zinc blende GeSi, iron interstitial (Fe$_\text{i}$) by r²SCAN with HSE06 band edges (remark: a lower state may be missing; less sure for a partly filled d or f shell) -> (+1/0) thermodynamic transition level above the valence band edge 0.33 eV, (+1/0) thermodynamic transition level below the conduction band edge 0.76 eV
beta-Si3N4 (P63/m), C on N's site next to a vacancy of N, in its lowest form at each charge by DD-r²SCAN (remark: not checked against measurements) -> (0/−1) thermodynamic transition level above the valence band edge 4.06 eV, rate of change with pressure of E$_T$ − E$_V$ for the (0/-1) level 1 meV/GPa, linear pressure coefficient of E$_{CBM}$ − ε(0/-1) 13 meV/GPa
zinc blende ZnSe, hydrogen interstitial (H$_\text{i}$), ground-state structure at each charge state q by r2SCAN (remark: not checked against measurements) -> (+1/−1) thermodynamic transition level above the valence band edge 1.31 eV, rate of change with pressure of E$_T$ − E$_V$ for the (+1/-1) level -36 meV/GPa, linear pressure coefficient of E$_{CBM}$ − ε(+1/-1) 102 meV/GPa
α-AlF3 (R-3c), interstitial W by r²SCAN with HSE06 band edges (remark: a lower state may be missing; not converged with the cell's size; spin-orbit coupling matters here, and is left out; less sure for a partly filled d or f shell; the host's gap may be too narrow) -> (+1/0) thermodynamic transition level above the valence band edge 7.04 eV, (+1/0) thermodynamic transition level below the conduction band edge 3.48 eV, (0/−1) thermodynamic transition level above the valence band edge 9.05 eV, (0/−1) thermodynamic transition level below the conduction band edge 1.47 eV, (−1/−2) thermodynamic transition level above the valence band edge 9.61 eV, (−1/−2) thermodynamic transition level below the conduction band edge 0.91 eV
zinc blende gallium(III) arsenide (F-43m, No. 216), arsenic vacancy (V$_\text{As}$), ground-state structure at each charge state q by DD-r²SCAN -> (+3/+1) thermodynamic transition level above the valence band edge 0.02 eV, rate of change with pressure of E$_T$ − E$_V$ for the (+3/+1) level -100 meV/GPa, linear pressure coefficient of E$_{CBM}$ − ε(+3/+1) 214 meV/GPa
MgO (Fm-3m), Sn on Mg's site, in its lowest form at each charge by DD-r²SCAN (remark: not checked against measurements) -> (+2/0) thermodynamic transition level above the valence band edge 5.98 eV, rate of change with pressure of E$_T$ − E$_V$ for the (+2/0) level 29 meV/GPa, linear pressure coefficient of E$_{CBM}$ − ε(+2/0) 36 meV/GPa
c-boron phosphide, yttrium incorporated on the boron sublattice (Y$_\text{B}$) by G0W0 from r²SCAN + r²SCAN relaxation energies (remark: not converged with the cell's size; less sure for a partly filled d or f shell; not checked against measurements) -> (+2/+1) thermodynamic transition level above the valence band edge 0.32 eV
4H-silicon carbide (P6$_3$mc, No. 186), arsenic–vacancy complex (As$_\text{Si}$–V$_\text{C}$), ground-state structure at each charge state q by DD-r²SCAN (remark: its two charges lie on unlike sites or axes; not checked against measurements) -> (+1/0) thermodynamic transition level above the valence band edge 2.25 eV, rate of change with pressure of E$_T$ − E$_V$ for the (+1/0) level 0 meV/GPa, linear pressure coefficient of E$_{CBM}$ − ε(+1/0) 3 meV/GPa